1. gas-phase reaction Ir(MeCp)(chd) → Ir(MeCp) + chd, chd: 1,3-cyclohexadiene: CCSD(T)//PBE0-D3(BJ) (remark: not checked against measurements) 298 K enthalpy of reaction 472.9 kJ mol⁻¹
2. gas-phase reaction GaMe2(iBu) → GaHMe2 + Me2C=CH2: ωB97M-V//PBE0-D3(BJ) (remark: not checked against measurements) molar enthalpy of reaction, Δ_rH_m, at 298 K 93.8 kJ mol⁻¹, Gibbs free energy of reaction at 298 K and 1 bar 48 kJ mol⁻¹, Gibbs free energy of reaction at 500 K and 1 bar 14 kJ mol⁻¹, Gibbs free energy of reaction at 700 K and 1 bar -19 kJ mol⁻¹